Calculated properties

trigonal Ba3Ta2TiO9 (P-3m1); SevenNet-0 (machine-learned potential); shear modulus (Hill average): 79.52 GPa; Young's modulus (Hill average): 203.8 GPa; highest zone-centre vibration of the computed cell: 568.5 cm⁻¹; energy of mixing from BaTiO3 and BaTaO3 in the Pm-3m structure: -41.55 meV/atom; Poisson's ratio (Hill average): 0.281; longitudinal speed of sound in a polycrystal: 5.826 km/s
tetragonal In4SbSe3(100) (I4/mmm), slab thickness = 5.9 Å; r2SCAN+D3(BJ); density of states within about 0.2 eV of the Fermi level: 0.253 states/eV per atom
Sb6STe8, free-standing 2D crystal; HSE; calculated widest gap near the Fermi level: 1.109 eV; calculated gap between filled and empty levels: 1.109 eV
tetragonal Mg4Co (I4/m), cadmium substitutional on magnesium, 1 out of 20; SOGGA; substitution energy: -0.17 eV
monoclinic ZrTe2 (C2/m); GGA-PBEsol; density of states within about 0.2 eV of the Fermi level: 0.332 states/eV per atom
Fe3Ni (R-3m), (0001) surface, 5.7 Å film; HSE (remark: doubtful: it includes the strain energy of another functional's geometry); surface energy: 2.15 J/m2
monoclinic BaMoO4 (C2/c), silicon substitutional on molybdenum, 1 out of 4; r²SCAN; lattice constant a: 7.893 Å; lattice constant b: 12.77 Å; lattice constant c: 5.595 Å; mean distance from the doped site to its 4 nearest neighbours: 1.628 Å; change in volume per atom: -1.294 %
tetragonal MgHg2Zn2Te5 (I-4m2), gold substitutional on magnesium, 1 out of 5; r²SCAN; substitution energy: 2.65 eV
tetragonal Sr2ScIr4Ge3 (P-4m2), aluminum substitutional on germanium (4-fold site), 1 out of 12; HSE; substitution energy: -0.64 eV
HgZn2Se2Te (P3m1), (11-20) surface, 6.3 Å film; BLYP+D3 (remark: doubtful: it includes the strain energy of another functional's geometry); surface energy: 0.51 J/m2
A15 Ti3Pd, cadmium substitutional on palladium, 1 out of 8; PET-MAD-S 1.6 (machine-learned potential); substitution energy: 1.54 eV
orthorhombic K2Ag2GeSe4(010) (Fddd), slab thickness = 10.2 Å; GGA-PBEsol; electron affinity: 3.72 eV
cubic Ca2CdSi (Fm-3m); GGA-PBEsol; volume: 24.1 Å³/atom
hcp Ru (P63/mmc); OFR2; density of states within about 0.4 eV of the Fermi level: 0.827 states/eV per atom
monoclinic Ta4NbN5 (Cm), hafnium substitutional on tantalum (site 3 of 4), 1 out of 12; AM05 (remark: doubtful: it includes the strain energy of another functional's geometry); substitution energy: -0.30 eV
Pt2CuIn4 (R-3m); GGA-PBEsol; volume: 20.4 Å³/atom
orthorhombic LiSnBr3 (Cmc21), free-standing 2D crystal, 1L; DFT-LDA; hole mass (harmonic mean over directions): 0.912 m_e
tetragonal TaWN (P4/nmm); OFR2; calculated band gap: 0.00 eV
RuCoNi2Si8 (I4/mmm), neutral Ni-on-Si antisite (site 2 of 2), 24-atom cell, from the pure elements; r²SCAN; formation energy: 0.94 eV
PtNi3Al6 (P3m1); r²SCAN; volume: 14.2 Å³/atom
VIr3In2 (P4/mmm), (101) surface, 11.2 Å film; GGA-PBEsol; surface energy: 2.04 J/m2
Ba5Sb4 (Cmce), (001) surface, 9.0 Å film; DFT-LDA; ionization potential: 2.29 eV
CaPdSeO6 (P312), (11-20) surface, 10.0 Å film; HSE; ionization potential: 7.42 eV
tetragonal Sc4TiSb5(110) (I4/mmm), slab thickness = 11.5 Å; vdW-DF2 (remark: doubtful: it includes the strain energy of another functional's geometry); surface energy: 0.41 J/m2